Relaxed structures from a DFT study of B on Si's site next to Ga on Si's site in SiO2 (P3221)

They can include metastable forms and reference structures, such as a clean host or a free molecule. Learned potentials proposed many of the starting structures, and made any amorphous part.

A periodic cell (BGaO96Si46, charge -1, net moment 1 μB), relaxed in HSE06:
144
Lattice="-12.4556 4.3147 0 -2.4911 -12.9442 0 7.4733 4.3147 10.9336" pbc="T T T"
Si -6.186 -10.695 0.025
Si -8.69 -6.363 0.032
Si -3.671 -6.378 0.02
Si -11.151 -2.043 0.001
Si -8.657 2.253 0.002
O -12.241 -6.145 0.606
O -9.718 -1.693 0.631
O -4.758 -10.414 0.719
O -7.256 -6.113 0.724
O -2.249 -6.119 0.737
O -4.736 -1.768 0.705
O -12.231 2.447 0.729
O -7.245 2.529 0.725
O -2.269 -11.155 1.103
O -9.77 -6.784 1.146
O -4.755 -6.84 1.123
O -12.195 -2.52 1.136
O -2.271 -2.536 1.093
O -7.24 -2.421 1.083
O -9.736 1.76 1.099
O -4.751 1.826 1.166
Si -3.68 -10.884 1.823
Si -11.239 -6.588 1.81
Si -6.178 -6.568 1.831
Si -1.164 -6.58 1.846
Si -3.681 -2.256 1.819
Si -8.686 -2.207 1.775
Si -11.153 1.983 1.841
Si -6.183 2.09 1.853
O -11.714 -8.032 2.389
O -9.192 -3.562 2.402
O -1.654 -7.962 2.511
O -4.174 -3.608 2.54
O -1.672 0.695 2.527
O -6.652 -7.928 2.551
O -11.596 0.617 2.566
O -6.657 0.732 2.564
O -3.526 -9.741 2.95
O -6.036 -5.406 2.936
O -3.535 -1.101 2.934
O -8.556 -1.044 2.892
O -11.271 -5.535 2.993
O -1.026 -5.448 2.983
O 1.417 -1.177 2.964
O -6.065 3.259 2.956
Si -2.57 -8.645 3.645
Si -7.619 0.012 3.642
Si -2.596 -0.005 3.645
Si -10.089 4.282 3.59
Si -7.606 -8.597 3.669
Si -0.048 -4.39 3.725
Ga -10.168 -4.308 3.696
Si -5.105 -4.312 3.657
O -3.504 -7.538 4.347
O 1.447 1.079 4.313
O -8.528 -7.486 4.369
O -6.041 -3.222 4.375
O -0.992 -3.247 4.38
O -8.558 1.104 4.362
O -3.529 1.094 4.363
O 1.122 -7.316 4.494
O -6.677 -0.698 4.739
O -1.656 -0.718 4.741
O -9.125 3.636 4.715
O -1.634 -9.341 4.758
O -4.168 -5.026 4.759
O -4.177 3.618 4.766
O 0.865 -5.051 4.857
O -9.137 -4.952 5.003
Si 1.342 2.227 5.442
Si -8.648 -6.357 5.533
Si -3.636 -6.376 5.459
Si -6.24 -2.061 5.477
Si -1.193 -2.081 5.468
Si -8.676 2.278 5.455
Si -3.68 2.259 5.47
B 1.249 -6.239 5.581
O -2.207 -6.076 6.128
O -9.866 -1.826 6.069
O -7.18 -6.187 6.19
O -4.835 -1.794 6.224
O 0.188 -1.779 6.238
O -7.245 2.526 6.15
O -2.256 2.526 6.175
O 2.761 2.461 6.169
O -7.357 -2.493 6.544
O -2.321 -2.53 6.531
O 0.246 1.773 6.542
O -4.677 -6.869 6.593
O 0.336 -6.704 6.59
O 2.705 -2.455 6.583
O -4.755 1.79 6.579
O -7.188 6.026 6.659
Si -1.109 -6.509 7.235
Si -8.816 -2.219 7.198
Si -6.109 -6.629 7.294
Si -3.713 -2.246 7.287
Si 1.291 -2.232 7.32
Si 3.83 2.027 7.304
Si -6.186 2.059 7.271
Si -1.158 2.078 7.271
O -1.607 -7.877 7.946
O 3.25 -7.869 8.023
O -4.167 -3.601 8.028
O 0.833 -3.587 8.05
O -6.682 0.704 7.978
O -1.65 0.74 8.018
O 3.324 0.677 8.023
O -4.104 4.955 8.01
O 3.813 -5.335 8.292
O -0.983 3.264 8.347
O -5.985 -5.473 8.408
O -1.072 -5.364 8.383
O -3.526 -1.068 8.372
O 1.431 -1.082 8.44
O -6.055 3.224 8.377
O 3.936 3.201 8.409
Si 2.363 -8.625 9.122
Si -5.098 -4.338 9.118
Si -0.126 -4.302 9.13
Si -7.654 -0.01 9.053
Si -2.595 0.019 9.11
Si 2.385 0.006 9.142
Si -5.11 4.311 9.094
Si -0.047 4.368 9.058
O -6.102 -3.285 9.801
O 3.929 -3.208 9.825
O -3.545 1.106 9.823
O 1.453 1.119 9.831
O -6.043 5.433 9.774
O -1.002 5.44 9.794
O 1.405 -7.576 9.887
O -1.07 -3.224 9.866
O -6.731 -0.768 10.138
O -4.161 -5.007 10.245
O 0.802 -5.032 10.23
O -1.664 -0.697 10.211
O -4.23 3.612 10.24
O 5.819 3.621 10.222
O 0.894 3.665 10.163
O 3.316 -0.692 10.261
Si -6.208 -2.095 10.883
Si 6.283 2.246 10.922
Si 1.319 2.307 10.914

A periodic cell (BGaO96Si46, charge -2), relaxed in HSE06:
144
Lattice="-12.4556 4.3147 0 -2.4911 -12.9442 0 7.4733 4.3147 10.9336" pbc="T T T"
Si -6.186 -10.698 0.033
Si -8.697 -6.365 0.042
Si -3.667 -6.386 0.031
Si -11.152 -2.049 -0.001
Si -8.665 2.241 0.01
O -12.24 -6.129 0.622
O -9.72 -1.714 0.633
O -4.763 -10.41 0.735
O -7.257 -6.109 0.724
O -4.753 -1.757 0.72
O -12.239 2.425 0.744
O -7.252 2.523 0.732
O -2.263 -6.11 0.766
O -2.27 -11.146 1.109
O -4.765 -6.856 1.118
O -12.22 -2.504 1.112
O -7.249 -2.452 1.056
O -2.291 -2.528 1.074
O -9.742 1.76 1.11
O -9.777 -6.78 1.15
O -4.756 1.826 1.172
Si -3.676 -10.871 1.834
Si -11.233 -6.55 1.842
Si -6.183 -6.57 1.831
Si -8.695 -2.266 1.777
Si -3.687 -2.247 1.821
Si -1.157 -6.556 1.875
Si -11.158 1.971 1.862
Si -6.188 2.084 1.86
O -11.714 -8.012 2.396
O -9.176 -3.63 2.381
O -6.664 -7.929 2.549
O -1.654 -7.945 2.524
O -4.179 -3.595 2.547
O -1.661 0.708 2.545
O -11.578 0.615 2.605
O -6.66 0.724 2.565
O -6.021 -5.413 2.936
O -8.535 -1.08 2.874
O -3.523 -1.091 2.934
O -3.523 -9.723 2.953
O -11.262 -5.513 3.02
O -1.034 -5.408 2.986
O 1.411 -1.159 2.956
O -6.068 3.253 2.963
Si -7.626 -0.014 3.632
Si -10.086 4.289 3.587
Si -7.619 -8.588 3.672
Si -2.56 -8.632 3.658
Si -5.104 -4.312 3.663
Si -2.601 0.013 3.654
Si -0.058 -4.37 3.775
Ga -10.274 -4.152 3.756
O -1.039 -3.166 4.3
O -8.563 1.085 4.348
O -3.55 1.119 4.343
O 1.448 1.073 4.327
O -8.539 -7.482 4.367
O -3.503 -7.533 4.363
O 1.141 -7.176 4.376
O -6.046 -3.231 4.383
O -6.674 -0.704 4.735
O -9.123 3.619 4.701
O -1.648 -9.35 4.77
O -4.163 -5.02 4.763
O -1.687 -0.673 4.787
O -4.186 3.633 4.772
O -9.142 -4.926 4.958
O 0.739 -4.937 5.016
Si -8.687 2.258 5.44
Si -3.628 -6.367 5.473
Si -8.662 -6.312 5.5
B 1.212 -6.287 5.464
Si -6.255 -2.068 5.483
Si -1.212 -2.069 5.454
Si 1.34 2.225 5.451
Si -3.691 2.269 5.466
O -9.873 -1.804 6.033
O -7.257 2.507 6.144
O -7.186 -6.167 6.166
O -2.213 -6.064 6.151
O -4.842 -1.8 6.223
O 0.171 -1.789 6.23
O 2.746 2.445 6.196
O -2.266 2.523 6.173
O -2.33 -2.539 6.522
O 0.234 1.765 6.542
O -4.689 -6.856 6.592
O 0.346 -6.73 6.603
O -7.363 -2.484 6.557
O 2.694 -2.465 6.568
O -4.762 1.791 6.572
O -7.181 6.054 6.645
Si -1.076 -6.511 7.228
Si -8.854 -2.201 7.162
Si -6.128 -6.613 7.276
Si -3.719 -2.253 7.282
Si 1.282 -2.239 7.307
Si 3.842 2.033 7.307
Si -6.194 2.054 7.266
Si -1.166 2.077 7.27
O -1.626 -7.866 7.954
O 3.241 -7.85 8.02
O -4.175 -3.604 8.03
O -6.679 0.7 7.98
O -1.663 0.74 8.017
O 3.37 0.671 8.032
O -4.125 4.968 7.989
O 0.831 -3.566 8.081
O 3.802 -5.329 8.283
O -0.993 3.262 8.345
O -6.003 -5.466 8.403
O -1.079 -5.366 8.394
O -3.529 -1.075 8.367
O 1.442 -1.063 8.403
O -6.06 3.224 8.367
O 3.942 3.197 8.423
Si -7.658 -0.022 9.048
Si 2.372 -8.619 9.116
Si -5.103 -4.345 9.12
Si -0.133 -4.309 9.136
Si -2.601 0.011 9.11
Si 2.402 0.003 9.128
Si -5.108 4.308 9.082
Si -0.053 4.367 9.056
O -6.092 -3.294 9.825
O 3.945 -3.214 9.836
O -3.555 1.092 9.825
O 1.479 1.126 9.815
O -6.041 5.42 9.779
O -1.017 5.419 9.813
O 1.416 -7.591 9.913
O -1.075 -3.238 9.888
O -6.729 -0.782 10.127
O -4.164 -5.026 10.237
O 0.804 -5.039 10.234
O -1.661 -0.707 10.198
O -4.206 3.605 10.208
O 5.843 3.618 10.205
O 0.888 3.658 10.158
O 3.309 -0.709 10.259
Si -6.198 -2.092 10.895
Si 6.283 2.242 10.918
Si 1.313 2.3 10.909

A periodic cell (BGaO96Si46, charge -1, net moment 1 μB), relaxed in DD-r2SCAN (41.7% exact exchange):
144
Lattice="-12.2604 4.2471 0 -2.4521 -12.7414 0 7.3562 4.2471 10.7833" pbc="T T T"
Si -6.078 -10.5 0.029
Si -8.547 -6.239 0.03
Si -3.603 -6.249 0.023
Si -10.963 -1.983 0.004
Si -8.509 2.246 0.004
O -12.009 -6.048 0.569
O -9.517 -1.667 0.59
O -4.637 -10.245 0.674
O -7.101 -6.016 0.677
O -2.171 -6.012 0.696
O -4.61 -1.736 0.657
O -11.991 2.412 0.686
O -7.083 2.505 0.674
O -2.189 -10.987 1.126
O -4.639 -6.736 1.143
O -2.187 -2.498 1.121
O -7.074 -2.384 1.108
O -9.533 1.733 1.125
O -9.577 -6.685 1.165
O -11.958 -2.472 1.161
O -4.631 1.8 1.192
Si -8.533 -2.2 1.749
Si -3.611 -10.734 1.801
Si -11.051 -6.509 1.785
Si -6.074 -6.491 1.806
Si -1.134 -6.488 1.826
Si -3.611 -2.243 1.797
Si -10.962 1.933 1.821
Si -6.077 2.037 1.826
O -11.547 -7.943 2.331
O -9.066 -3.554 2.323
O -1.649 -7.868 2.446
O -6.579 -7.849 2.476
O -4.137 -3.594 2.466
O -11.43 0.57 2.508
O -1.675 0.646 2.457
O -6.589 0.676 2.473
O -3.493 -9.625 2.947
O -5.971 -5.367 2.937
O -8.45 -1.081 2.897
O -3.508 -1.126 2.938
O -11.113 -5.488 2.98
O -1.033 -5.392 2.983
O 1.375 -1.19 2.961
O -6 3.162 2.961
Si -9.955 4.218 3.547
Si -7.517 -8.463 3.621
Si -2.554 -8.506 3.598
Ga -10.017 -4.255 3.637
Si -5.057 -4.245 3.607
Si -7.53 0.013 3.588
Si -2.588 -0.001 3.598
Si -0.075 -4.31 3.685
O 1.397 1.101 4.222
O -3.475 -7.379 4.257
O -8.42 -7.328 4.277
O -5.981 -3.13 4.273
O -1.01 -3.142 4.275
O -8.449 1.131 4.261
O -3.508 1.121 4.266
O 1.1 -7.175 4.391
O -1.625 -9.151 4.729
O -4.131 -4.903 4.735
O -1.658 -0.653 4.723
O -6.59 -0.636 4.707
O -9.002 3.624 4.692
O -4.135 3.607 4.743
O 0.813 -4.914 4.849
O -9.006 -4.837 4.964
Si -3.57 -6.25 5.388
Si -6.132 -2.001 5.398
Si -1.16 -2.016 5.395
Si -3.611 2.249 5.398
Si 1.336 2.216 5.369
Si -8.523 2.267 5.382
Si -8.495 -6.233 5.459
B 1.235 -6.101 5.516
O -2.132 -5.969 6.012
O -9.678 -1.779 5.953
O -7.079 2.488 6.029
O -7.019 -6.085 6.067
O -4.71 -1.767 6.094
O 0.242 -1.743 6.107
O 2.766 2.427 6.052
O -2.173 2.492 6.051
O -4.559 -6.761 6.543
O 0.365 -6.615 6.52
O -2.229 -2.484 6.492
O -7.205 -2.442 6.488
O 2.718 -2.419 6.535
O 0.29 1.748 6.493
O -4.63 1.764 6.534
O -7.027 5.937 6.603
Si -1.079 -6.429 7.134
Si -8.673 -2.2 7.099
Si -6.002 -6.549 7.197
Si -3.643 -2.233 7.188
Si 1.289 -2.218 7.218
Si -6.075 2.004 7.176
Si -1.129 2.025 7.173
Si 3.785 1.975 7.206
O -1.607 -7.795 7.797
O -6.6 0.648 7.83
O 3.175 -7.788 7.874
O -4.128 -3.592 7.874
O 0.797 -3.569 7.901
O 3.256 0.623 7.875
O -1.655 0.686 7.866
O -4.068 4.835 7.862
O 3.721 -5.29 8.223
O -5.922 -5.43 8.336
O -1.072 -5.327 8.306
O -3.508 -1.091 8.302
O -5.987 3.13 8.309
O 3.85 3.11 8.337
O -0.995 3.173 8.278
O 1.386 -1.102 8.362
Si -7.562 -0.005 8.933
Si -0.075 4.303 8.935
Si 2.299 -8.489 9.001
Si -5.049 -4.269 8.993
Si -0.15 -4.232 9.005
Si -2.588 0.021 8.986
Si 2.322 0.01 9.016
Si -5.057 4.244 8.974
O -6.032 -3.186 9.625
O -5.973 5.388 9.609
O -1.014 5.401 9.622
O 1.356 -7.412 9.716
O -1.084 -3.13 9.688
O 3.843 -3.105 9.651
O -3.52 1.134 9.653
O 1.408 1.153 9.65
O -6.652 -0.707 10.048
O -4.124 -4.883 10.143
O 0.767 -4.903 10.134
O -1.666 -0.64 10.109
O -4.181 3.605 10.142
O 5.707 3.606 10.122
O 0.857 3.659 10.066
O 3.238 -0.631 10.164
Si -6.102 -2.037 10.737
Si 6.198 2.234 10.777
Si 1.315 2.299 10.764

A periodic cell (BGaO96Si46, charge -2), relaxed in DD-r2SCAN (41.7% exact exchange):
144
Lattice="-12.2604 4.2471 0 -2.4521 -12.7414 0 7.3562 4.2471 10.7833" pbc="T T T"
Si -6.074 -10.504 0.036
Si -3.596 -6.257 0.03
Si -8.55 -6.24 0.043
Si -10.961 -1.992 -0.001
Si -8.51 2.235 0.008
O -12.003 -6.024 0.588
O -9.515 -1.694 0.587
O -4.635 -10.242 0.685
O -7.099 -6.013 0.678
O -2.178 -6.011 0.718
O -4.626 -1.732 0.671
O -11.993 2.388 0.698
O -7.083 2.494 0.678
O -2.184 -10.978 1.134
O -4.644 -6.751 1.137
O -11.977 -2.462 1.136
O -2.201 -2.49 1.106
O -7.083 -2.426 1.086
O -9.532 1.733 1.134
O -9.58 -6.674 1.175
O -4.628 1.801 1.201
Si -3.603 -10.722 1.81
Si -11.043 -6.463 1.822
Si -6.074 -6.492 1.805
Si -8.542 -2.258 1.752
Si -3.615 -2.237 1.8
Si -10.96 1.921 1.839
Si -6.077 2.033 1.833
Si -1.123 -6.47 1.852
O -11.542 -7.915 2.341
O -9.057 -3.614 2.316
O -6.584 -7.851 2.474
O -1.646 -7.853 2.46
O -4.136 -3.585 2.476
O -11.405 0.566 2.542
O -6.581 0.671 2.48
O -1.663 0.657 2.47
O -3.489 -9.608 2.949
O -5.951 -5.375 2.938
O -8.424 -1.108 2.872
O -3.497 -1.115 2.936
O -11.109 -5.456 3.01
O -1.045 -5.351 2.98
O 1.376 -1.173 2.95
O -6.002 3.162 2.964
Si -9.949 4.228 3.543
Si -7.526 -8.454 3.622
Si -2.545 -8.493 3.61
Si -5.053 -4.245 3.615
Si -7.534 -0.011 3.578
Si -2.587 0.011 3.605
Si -0.073 -4.301 3.727
Ga -10.135 -4.086 3.703
O -1.033 -3.083 4.214
O -8.452 1.116 4.244
O 1.397 1.097 4.233
O -3.476 -7.373 4.268
O -8.425 -7.322 4.273
O 1.106 -7.031 4.294
O -5.982 -3.137 4.279
O -3.517 1.138 4.253
O -1.644 -9.16 4.745
O -4.122 -4.896 4.742
O -6.59 -0.642 4.705
O -9 3.611 4.681
O -4.14 3.616 4.743
O -1.677 -0.625 4.752
O -9.014 -4.808 4.922
O 0.716 -4.824 4.978
Si -8.509 -6.186 5.424
Si -3.561 -6.243 5.402
B 1.207 -6.165 5.39
Si -6.145 -2.008 5.404
Si -1.17 -2.012 5.38
Si -8.532 2.247 5.367
Si 1.335 2.216 5.377
Si -3.617 2.257 5.393
O -9.676 -1.765 5.915
O -7.026 -6.059 6.044
O -2.135 -5.968 6.034
O -7.089 2.469 6.023
O -2.18 2.492 6.05
O -4.715 -1.771 6.091
O 0.229 -1.747 6.105
O 2.753 2.411 6.074
O -4.573 -6.749 6.542
O 0.385 -6.627 6.542
O -2.236 -2.496 6.477
O -7.205 -2.437 6.504
O 2.709 -2.432 6.52
O 0.281 1.736 6.494
O -4.636 1.763 6.525
O -7.019 5.964 6.586
Si -1.044 -6.435 7.13
Si -8.705 -2.186 7.063
Si -6.022 -6.53 7.178
Si -3.646 -2.242 7.179
Si 1.282 -2.225 7.208
Si -6.081 1.997 7.17
Si -1.134 2.022 7.171
Si 3.8 1.98 7.207
O -1.615 -7.791 7.806
O -6.594 0.642 7.831
O -4.089 4.849 7.839
O 3.172 -7.773 7.871
O -4.133 -3.597 7.871
O 0.792 -3.551 7.931
O 3.302 0.617 7.883
O -1.665 0.684 7.862
O 3.711 -5.285 8.212
O -5.938 -5.422 8.332
O -1.081 -5.331 8.317
O -3.506 -1.103 8.295
O 1.402 -1.088 8.332
O -5.989 3.128 8.298
O 3.86 3.106 8.347
O -1 3.169 8.275
Si -7.565 -0.017 8.926
Si -0.076 4.3 8.934
Si 2.311 -8.484 8.994
Si -5.049 -4.275 8.993
Si -0.158 -4.241 9.013
Si -2.591 0.011 8.983
Si 2.343 0.007 9.004
Si -5.053 4.24 8.961
O -6.014 -3.19 9.648
O -3.527 1.119 9.65
O 1.433 1.156 9.633
O -5.97 5.372 9.614
O -1.024 5.382 9.635
O 1.367 -7.429 9.74
O -1.09 -3.145 9.714
O 3.858 -3.109 9.654
O -6.651 -0.718 10.04
O -4.121 -4.9 10.133
O 0.768 -4.912 10.138
O -1.659 -0.649 10.096
O -4.154 3.597 10.109
O 0.848 3.648 10.069
O 5.732 3.602 10.106
O 3.236 -0.644 10.165
Si -6.087 -2.031 10.749
Si 6.202 2.228 10.774
Si 1.308 2.286 10.762

A periodic cell (BGaO96Si46, charge -1, net moment 1 μB), relaxed in r2SCAN:
144
Lattice="-12.2978 4.2601 0 -2.4596 -12.7802 0 7.3787 4.2601 10.8319" pbc="T T T"
Si -6.09 -10.521 0.024
Si -8.57 -6.25 0.03
Si -3.61 -6.257 0.018
Si -10.99 -1.982 0.009
O -4.623 -10.27 0.649
O -12.018 -6.045 0.561
O -9.519 -1.669 0.578
O -4.598 -1.735 0.638
O -7.076 2.527 0.648
O -7.097 -6.026 0.652
O -2.152 -6.026 0.669
O -11.999 2.438 0.667
O -7.07 -2.41 1.144
O -9.533 1.729 1.147
O -2.168 -11.033 1.154
O -4.628 -6.768 1.167
O -9.582 -6.709 1.197
O -11.97 -2.493 1.191
O -2.164 -2.517 1.156
O -4.619 1.796 1.215
Si -3.617 -10.781 1.805
Si -11.077 -6.521 1.807
Si -6.088 -6.523 1.81
Si -1.135 -6.521 1.831
Si -3.617 -2.264 1.806
Si -8.555 -2.226 1.767
Si -10.986 1.934 1.827
Si -6.091 2.034 1.83
O -11.582 -7.979 2.333
O -9.099 -3.603 2.321
O -1.667 -7.918 2.436
O -1.688 0.615 2.441
O -6.607 -7.905 2.46
O -4.153 -3.639 2.453
O -11.469 0.549 2.492
O -6.617 0.649 2.453
O -8.499 -1.106 2.938
O -3.532 -9.675 2.98
O -11.171 -5.506 3.024
O -6.012 -5.406 2.972
O -1.068 -5.419 3.008
O -3.546 -1.151 2.976
O 1.367 -1.208 2.996
O -6.043 3.152 2.994
Si -7.555 -8.488 3.634
Si -2.582 -8.534 3.614
Si -5.086 -4.261 3.621
Si -7.564 0.013 3.602
Si -2.61 -0.004 3.613
Si -9.993 4.237 3.567
Si -0.085 -4.328 3.692
Ga -10.082 -4.234 3.682
O 1.371 1.119 4.225
O -3.521 -7.388 4.253
O -8.469 -7.329 4.268
O -6.021 -3.121 4.263
O -1.024 -3.144 4.285
O -3.541 1.141 4.263
O -8.493 1.156 4.256
O 1.07 -7.175 4.428
O -6.608 -0.606 4.748
O -9.032 3.667 4.74
O -1.646 -9.153 4.775
O -4.148 -4.89 4.779
O -1.667 -0.632 4.762
O -4.155 3.646 4.784
O 0.825 -4.918 4.875
O -9.025 -4.811 5.007
Si -3.582 -6.262 5.412
Si -6.138 -1.995 5.417
Si -1.15 -2.011 5.423
Si 1.34 2.233 5.395
Si -8.539 2.285 5.407
Si -3.616 2.268 5.421
Si -8.517 -6.235 5.475
B 1.263 -6.145 5.514
O -2.113 -5.99 6.011
O -9.675 -1.786 5.958
O -7.07 2.507 6.036
O -7.015 -6.097 6.067
O -4.684 -1.762 6.085
O 0.28 -1.727 6.108
O 2.794 2.449 6.059
O -2.153 2.514 6.052
O -7.188 -2.456 6.543
O -4.549 -6.786 6.601
O 0.4 -6.652 6.568
O -2.197 -2.498 6.555
O 2.759 -2.439 6.589
O 0.315 1.741 6.551
O -4.615 1.76 6.587
O -7.027 5.949 6.643
Si -8.684 -2.221 7.13
Si -6.021 -6.574 7.231
Si -1.081 -6.472 7.162
Si -3.645 -2.251 7.219
Si -6.084 2 7.211
Si -1.131 2.019 7.206
Si 3.801 1.974 7.235
Si 1.304 -2.23 7.251
O -1.615 -7.858 7.809
O -6.619 0.621 7.845
O 3.196 -7.847 7.892
O -4.146 -3.635 7.877
O 0.79 -3.604 7.908
O 3.263 0.599 7.888
O -1.675 0.656 7.872
O -4.085 4.825 7.882
O 3.715 -5.327 8.284
O -1.026 3.16 8.344
O -5.973 -5.456 8.396
O -1.084 -5.371 8.355
O -3.551 -1.116 8.365
O 1.371 -1.123 8.425
O -6.024 3.121 8.373
O 3.841 3.104 8.394
Si 2.297 -8.515 9.041
Si -5.079 -4.278 9.029
Si -0.162 -4.244 9.042
Si -7.596 -0.004 8.975
Si -2.614 0.019 9.025
Si -5.082 4.257 9.021
Si -0.089 4.311 8.978
Si 2.319 0.014 9.057
O -6.064 -3.164 9.645
O -6.012 5.42 9.637
O -1.038 5.438 9.638
O 1.336 -7.413 9.728
O -1.117 -3.129 9.709
O 3.827 -3.091 9.663
O -3.555 1.156 9.675
O 1.387 1.175 9.671
O -6.678 -0.671 10.128
O 0.849 3.697 10.142
O -4.143 -4.868 10.204
O 0.767 -4.886 10.2
O -1.675 -0.615 10.171
O 3.244 -0.6 10.233
O -4.195 3.644 10.217
O 5.714 3.644 10.196
Si -6.11 -2.025 10.791
Si 1.321 2.313 10.818
Si 6.223 2.251 10.83
Si -1.15 6.526 10.83

A periodic cell (BGaO96Si46, charge -2), relaxed in r2SCAN:
144
Lattice="-12.2978 4.2601 0 -2.4596 -12.7802 0 7.3787 4.2601 10.8319" pbc="T T T"
Si -6.088 -10.525 0.032
Si -3.602 -6.263 0.026
Si -8.572 -6.249 0.041
Si -10.986 -1.991 0.004
Si -8.53 2.255 0.004
O -12.012 -6.03 0.573
O -9.515 -1.697 0.574
O -4.606 -1.73 0.646
O -4.623 -10.267 0.661
O -7.093 -6.023 0.655
O -2.156 -6.021 0.691
O -11.998 2.41 0.677
O -7.076 2.519 0.653
O -2.175 -2.51 1.143
O -7.071 -2.442 1.122
O -2.163 -11.024 1.162
O -4.63 -6.781 1.163
O -9.583 -6.705 1.203
O -11.986 -2.485 1.167
O -9.53 1.728 1.16
O -4.617 1.796 1.227
Si -3.61 -10.768 1.816
Si -11.068 -6.487 1.835
Si -6.087 -6.524 1.811
Si -8.558 -2.282 1.765
Si -3.619 -2.256 1.809
Si -10.984 1.919 1.847
Si -6.091 2.03 1.836
Si -1.122 -6.499 1.859
O -11.577 -7.96 2.336
O -9.077 -3.664 2.307
O -6.609 -7.905 2.46
O -1.662 -7.901 2.45
O -4.154 -3.628 2.463
O -11.442 0.542 2.531
O -6.612 0.644 2.458
O -1.675 0.628 2.457
O -8.474 -1.135 2.914
O -3.527 -9.656 2.982
O -11.161 -5.486 3.048
O -5.994 -5.412 2.974
O -1.077 -5.377 3.007
O 1.365 -1.192 2.986
O -3.537 -1.138 2.973
O -6.044 3.152 2.998
Si -7.562 -8.48 3.636
Si -2.572 -8.518 3.626
Si -5.082 -4.259 3.63
Si -7.569 -0.01 3.592
Si -2.61 0.009 3.62
Si -9.989 4.244 3.562
Si -0.083 -4.315 3.742
Ga -10.169 -4.095 3.722
O -1.052 -3.077 4.214
O -8.498 1.14 4.241
O 1.374 1.117 4.233
O -3.551 1.159 4.25
O -3.518 -7.379 4.266
O -8.474 -7.325 4.265
O 1.093 -7.036 4.296
O -6.025 -3.127 4.271
O -6.609 -0.61 4.744
O -9.031 3.653 4.729
O -1.659 -9.159 4.789
O -4.143 -4.883 4.788
O -1.689 -0.601 4.795
O -4.16 3.655 4.787
O -9.032 -4.789 4.969
O 0.715 -4.82 5.016
Si -3.571 -6.253 5.428
Si -8.529 -6.195 5.445
B 1.219 -6.177 5.412
Si -6.155 -2 5.425
Si -1.164 -2.007 5.406
Si 1.341 2.234 5.401
Si -8.55 2.266 5.394
Si -3.623 2.275 5.418
O -9.681 -1.764 5.918
O -7.021 -6.076 6.048
O -2.118 -5.979 6.038
O -7.082 2.488 6.032
O -4.696 -1.767 6.088
O 0.261 -1.733 6.108
O 2.786 2.435 6.078
O -2.161 2.514 6.054
O -2.209 -2.513 6.535
O 0.307 1.732 6.548
O -4.562 -6.778 6.6
O 0.413 -6.657 6.588
O 2.746 -2.451 6.575
O -7.198 -2.448 6.555
O -4.622 1.758 6.579
O -7.018 5.971 6.63
Si -8.724 -2.204 7.094
Si -6.037 -6.561 7.215
Si -1.041 -6.469 7.161
Si -3.65 -2.261 7.211
Si 1.292 -2.242 7.24
Si -6.092 1.992 7.206
Si -1.134 2.018 7.204
Si 3.815 1.977 7.236
O -1.623 -7.849 7.816
O -6.617 0.613 7.845
O 3.186 -7.831 7.885
O -4.154 -3.64 7.877
O 0.785 -3.592 7.938
O 3.303 0.59 7.893
O -1.681 0.655 7.869
O -4.104 4.835 7.86
O 3.7 -5.322 8.275
O -1.028 3.158 8.341
O -5.987 -5.454 8.394
O -1.106 -5.373 8.376
O -3.544 -1.127 8.358
O 1.383 -1.112 8.398
O -6.025 3.116 8.365
O 3.851 3.096 8.405
Si 2.307 -8.512 9.034
Si -5.081 -4.286 9.032
Si -7.601 -0.016 8.969
Si -2.614 0.01 9.022
Si 2.336 0.009 9.045
Si -5.078 4.251 9.01
Si -0.088 4.312 8.974
Si -0.173 -4.255 9.05
O -6.01 5.404 9.642
O -6.053 -3.172 9.665
O -1.12 -3.137 9.731
O 3.842 -3.094 9.668
O -3.561 1.141 9.67
O 1.412 1.18 9.652
O -1.049 5.42 9.653
O 1.345 -7.432 9.756
O -6.679 -0.683 10.119
O 0.845 3.69 10.14
O -4.143 -4.885 10.199
O 0.766 -4.896 10.206
O -1.668 -0.621 10.161
O 3.241 -0.612 10.234
O -4.169 3.637 10.187
O 5.741 3.639 10.178
Si -6.098 -2.023 10.801
Si 6.228 2.244 10.827
Si 1.32 2.304 10.812
